DFT results

PMe3 adsorbed on α-cristobalite SiO2(101) with 4.9 single silanols per nm², not dissociated, surface concentration 0.61E14 cm-2 | r2SCAN+rVV10 | distortion energy of the surface on adsorption: 0.15 eV | adsorbate strain energy (distortion/interaction analysis): 0.03 eV | interaction energy of the deformed adsorbate and surface: -0.87 eV | E_ads,nl (nonlocal dispersion part of the adsorption energy): -0.23 eV
SiH4 adsorption on Si(100)-2×1 with a single H on each atom of every dimer, not dissociated, surface concentration 0.85E14 cm-2 | r2SCAN+rVV10 | distortion energy of the surface on adsorption: 0.00 eV | adsorbate strain energy (distortion/interaction analysis): 0.00 eV | interaction energy of the deformed adsorbate and surface: -0.19 eV | E_ads,nl (nonlocal dispersion part of the adsorption energy): -0.14 eV | ΔZPE_ads: 0.04 eV | maximum harmonic frequency of the adsorbate: 2239 1/cm